Computed values

compound & space group & system & method & minimum optical phonon frequency ω_min at the Γ point (imaginary modes negative) [cm-1] \\
\hline
SrPtCuZn & R3m & +1.6% uniaxial strain along [1-100] & DFT (PBEsol) & 67.44 \\